Computed values

r2SCAN meta-GGA gives the Au(Pt) defect in CoPtSi2 (Pmc21) (doped with 25% gold) a lattice constant a of 3.423 Å, a lattice constant b of 5.902 Å, a lattice constant c of 5.286 Å, a mean distance from the doped site to its 10 nearest neighbours of 2.668 Å and a change in volume per atom of 1.165 %. MACE-MPA-0+D3(BJ) (machine-learned potential) predicts that a two-dimensional crystal of ordered Sb2Se1.5Te1.5 (Pm) (number of layers: 1) has a cleavage energy of 0.53 J/m². revPBE gives the neutral V(Cs) defect in Cs2HfF6 (P-3) (pure-element reservoirs, 27-atom supercell) (remark: doubtful: it includes the strain energy of another functional's geometry) a defect formation energy of 6.51 eV. DFT (PBEsol) predicts that a (110) slab of fluorite-type CoSi2 (Fm-3m) (film 5.6 angstroms in thickness) has a surface energy of 1.95 J/m². PET-OMAD-S (machine-learned potential) predicts that a (11-20) slab of Sn2SiGe3 (P3m1) (H-terminated 8.5 Å slab) has a surface energy relative to the bulk and H2 molecules of 0.281 J/m². DFT (PBE) gives a (010) slab of Li2AgBr3 (C2/m) (film 6.0 angstroms in thickness) an electron affinity of 3.30 eV. DFT (PBE) gives Li3AlGa2O6 (C2/m) a mean electron mass of 0.44 electron masses. optB88-vdW predicts that a neutral Zn vacancy (site 1 of 6) in Zn6S5Se (P3m1) (36-atom cell, from the pure elements) (remark: doubtful: it includes the strain energy of another functional's geometry) has a defect formation energy of 3.96 eV. DFT (PBEsol) predicts that Cs4NaLiSb2Cl12 (I4/mmm) has a mean electron mass of 0.22 electron masses. PET-OMAD-S (machine-learned potential) predicts that InGa3P2As2 (Pm) has a transverse speed of sound in a polycrystal of 2.716 km/s and an elastic Debye temperature of 318.1 K. revPBE gives the (001) surface of B33 ZrNi (Cmcm) (6.1 Å film) a density of states within about 0.2 eV of the Fermi level of 1.080 states/eV per atom. DFT (PBEsol) gives a neutral Ge vacancy (site 5 of 5) in SiGe5N8 (Cc) (28-atom cell, from the pure elements) a defect formation energy of 9.39 eV.